reaction AlH2(Cp)* → AlH(Cp)* + H* on Al-terminated γ-TiAl(110) / RPBE//rev-vdW-DF2 (remark: this method puts whole depositions too far uphill; a bond is so stretched that an adsorbate may be little more than its pieces) / reaction energy with each species adsorbed separately -0.32 eV
asymmetric 51.7° grain boundary (6 -8 5)/(2 0 -1) (Σ25) in fluorite CoSi2 / r²SCAN (remark: not checked against measurements; may depend on the cell's size) / γGB 1.31 J/m2
F atom adsorbed on the Si-terminated Mo5Si3(110) surface / rev-vdW-DF2 (remark: this method missed its lab check on binding energies) / adsorption free energy in the harmonic approximation at 200 °C and 10 Pa -4.03 eV / adsorption free energy in the harmonic approximation at 300 °C and 10 Pa -3.82 eV / adsorption free energy in the harmonic approximation at 400 °C and 10 Pa -3.61 eV
an N dangling bond (backed by three Ga) near the interface of Si3N4 on the polar faces of GaN, 0.8 Å into the GaN from interface 2, the N face, (000-1), of GaN against Si3N4, total charge 0, reaction: N• + H2 → N-H + H / HSE06 (remark: one path at one site in one model; the released atom ends up bonded, not free; the reactants have a lower arrangement; not checked against measurements) / forward reaction barrier 0.24 eV
gaseous BMeF, name: fluoro(methyl)boron / ωB97X-D3(BJ) / energy of zero-point vibrations 1.110 eV / harmonic wavenumber of the lowest-frequency vibration 89 cm⁻¹ / maximum harmonic wavenumber ν̃_max 3168 cm⁻¹
Hg at the Σ7 symmetric tilt GB with (321) boundary plane and [-111] rotation axis in fcc Al, one solute atom per 1.19 nm² / RPBE (remark: only its sign in r2SCAN was checked against measurements) / Rice-Wang change in work of separation per solute atom, solute at its most stable site on either fracture surface (negative if embrittling) -0.76 eV
2×1-reconstructed clean Ge(001), reaction C2H4(g) → C2H4* (addition to dangling bonds; one C atom bonds to each site) at neighbouring atoms of two dimers in one row (bare Ge and bare Ge), 2.56 nm² cell / rev-vdW-DF2//r2SCAN+rVV10 (remark: r2SCAN+rVV10 missed its lab check on barriers) / ΔE‡ (from the adsorbed state) 0.32 eV / ETS relative to separated reactants -0.25 eV / ΔE‡_rev 0.63 eV
ordered Hf0.5Zr0.5O2 (space group Cmmm, No. 65), erbium incorporated on the zirconium sublattice (Er_Zr) / DD-RSH-CAM / closest erbium–oxygen distance, charge state +1 2.10 angstrom / Er dopant offset from the lattice site at q = +1 0.37 angstrom / closest erbium–oxygen distance, charge state 0 2.15 angstrom / Er dopant offset from the lattice site at q = 0 0.14 angstrom / closest erbium–oxygen distance, charge state -1 2.22 angstrom / Er dopant offset from the lattice site at q = -1 0.00 angstrom
bcc W(001) / 4 atomic planes of rock-salt TiN(001) / bcc W(001) junction, listed from the bottom up, strained by up to 2.9%, close-packed rows parallel / r²SCAN (remark: an idealized interface) / d_int (lower W to TiN) 1.98 angstrom / smallest tungsten-nitrogen distance between the lower W and the TiN 2.04 angstrom / smallest tungsten-titanium distance between the lower W and the TiN 2.91 angstrom
the reaction Ta(CH3O)3* → Ta(CH3O)2* + CH3O* on N-terminated ε-TaN(10-11) / harmonic transition-state theory on optB88-vdW//rev-vdW-DF2 (remark: the same calculation in rev-vdW-DF2 missed its lab check on barriers) / log10 kf(200 °C) in s⁻¹ 6.4 / log10 kf(300 °C) in s⁻¹ 7.5 / log10 kf(400 °C) in s⁻¹ 8.4 / log10 kb (s⁻¹ per site, unit coverages) at 300 °C 4.0
fluorinated (-111) surface of monoclinic ZrO2 with 18.0 F atoms per nm², ligand transfer F* + TiCl4 → Cl* + TiFCl3, which hands Cl to a top Zr atom (originally bonded to 5 F and 3 O), 1.33 nm² cell / ωB97M-V//r2SCAN+rVV10 (remark: r2SCAN+rVV10 missed its lab check on barriers; a higher saddle may lie on the way; a lower path may exist; other bonds change too; the product has a lower form; the starting site has a lower form; the surface is metastable, as it has a lower form) / overall energy barrier, desorption included (largest energy rise from any state to any later state) 2.05 eV
solid Rh(hfac)(C2H4)2, molecular crystal, space group Pnma, 4 formula units per primitive cell / rev-vdW-DF2 / density 2.123 g/cm^3 / lattice constant along the shortest cell axis 8.033 angstrom / length of the second-longest crystallographic axis 8.473 angstrom / maximum lattice parameter, max(a, b, c) 16.825 angstrom